Computed values

We ran r²SCAN on Ge6N7 (P6/m) and found that its shear modulus μ is 33 GPa and its modulus of elasticity is 83 GPa.

When ordered Hf0.4Zr0.6Ge (R-3m) is calculated with r²SCAN, the shear modulus μ is 53 GPa and the modulus of elasticity is 137 GPa.

When SiC (Cmc2_1) is calculated with r²SCAN, the shear modulus μ is 180 GPa and the modulus of elasticity is 423 GPa. As measured, SiC (alpha, P63mc) has a shear modulus of 192 GPa (293 K). As measured, SiC (phase not stated) has a Young's modulus of 420 GPa (297 K, CVD).

We ran r2SCAN+rVV10 on HgSn13Se26 (R-3) and found that its shear modulus μ is 19 GPa and its modulus of elasticity is 48 GPa.

When Mg3Mn2O6 (C2/m) is calculated with r2SCAN+U, the shear modulus μ is 89 GPa and the modulus of elasticity is 216 GPa.

We ran r²SCAN on inverse perovskite Sc3InN and found that its shear modulus μ is 89 GPa and its modulus of elasticity is 212 GPa.

When MnPtB (Cmcm) is calculated with r²SCAN, the shear modulus μ is 85 GPa and the modulus of elasticity is 221 GPa.

When Cu2SiO3 (P6_3/m) is calculated with r²SCAN, the shear modulus μ is 10 GPa and the modulus of elasticity is 28 GPa.

When La12Pd24Zn8Ga (Pm-3m) is calculated with r²SCAN, the shear modulus μ is 36 GPa and the modulus of elasticity is 95 GPa.

When SrSnF6 (R-3) is calculated with r²SCAN, the shear modulus μ is 25 GPa and the modulus of elasticity is 65 GPa.

When Mg2Ni2Zn (I4/mmm) is calculated with r²SCAN, the shear modulus μ is 40 GPa and the modulus of elasticity is 104 GPa.

When spinel CdIn2Se4 is calculated with r2SCAN+rVV10, the shear modulus μ is 19 GPa and the modulus of elasticity is 51 GPa.

We ran r2SCAN+D4 on Bi4Se3S3 (Pmc21) and found that its shear modulus μ is 15 GPa and its modulus of elasticity is 39 GPa.

When LiSc4Zn3 (I4/mmm) is calculated with r²SCAN, the shear modulus μ is 43 GPa and the modulus of elasticity is 106 GPa.

When Co2GeAs (Pmn2_1) is calculated with r²SCAN, the shear modulus μ is 104 GPa and the modulus of elasticity is 261 GPa.

When CsScThBTe2 (P3m1) is calculated with r²SCAN, the shear modulus μ is 22 GPa and the modulus of elasticity is 57 GPa.

When Lu2Cr2WO12 (Fddd) is calculated with r²SCAN, the shear modulus μ is 31 GPa and the modulus of elasticity is 82 GPa.

When CsNi12Be8CdAs4 (Pmmm) is calculated with r²SCAN, the shear modulus μ is 45 GPa and the modulus of elasticity is 114 GPa.

When Mg4Nb2O9 (P-3c1) is calculated with r²SCAN, the shear modulus μ is 80 GPa and the modulus of elasticity is 206 GPa.

We ran r2SCAN+rVV10 on K2PdAs2 (Cmcm) and found that its shear modulus μ is 9 GPa and its modulus of elasticity is 25 GPa.

When Li4Zn27TeO32 (P-4) is calculated with r²SCAN, the shear modulus μ is 36 GPa and the modulus of elasticity is 99 GPa.

We ran r²SCAN on CuBe3Zn2 (R-3m) and found that its shear modulus μ is 109 GPa and its modulus of elasticity is 255 GPa.

When β-GaS is calculated with r2SCAN+rVV10, the shear modulus μ is 23 GPa and the modulus of elasticity is 57 GPa.

We ran r2SCAN+rVV10 on Ag2AuIn3O6 (C2/m) and found that its shear modulus μ is 33 GPa and its modulus of elasticity is 91 GPa.

We ran PBEsol on CsTlCaSi4O10 (P-1) and found that its shear modulus μ is 21 GPa and its modulus of elasticity is 55 GPa.

We ran r²SCAN on Hf3Pt3In2Sb (Imm2) and found that its shear modulus μ is 49 GPa and its modulus of elasticity is 133 GPa.

When FePt3Ga4 (R3) is calculated with r²SCAN, the shear modulus μ is 58 GPa and the modulus of elasticity is 155 GPa.

When Cs3LiCuCl5 (Pnma) is calculated with r2SCAN+rVV10, the shear modulus μ is 6 GPa and the modulus of elasticity is 16 GPa.

We ran r²SCAN on Ca5Si4B30 (Pmma) and found that its shear modulus μ is 78 GPa and its modulus of elasticity is 197 GPa.

When Cd3Si2Se6 (P-31c) is calculated with r2SCAN+rVV10, the shear modulus μ is 20 GPa and the modulus of elasticity is 53 GPa.

We ran r²SCAN on Cu2MgZrO4 (P2/m) and found that its shear modulus μ is 47 GPa and its modulus of elasticity is 126 GPa.

We ran r2SCAN+U on Al3VO6 (C2) and found that its shear modulus μ is 144 GPa and its modulus of elasticity is 362 GPa.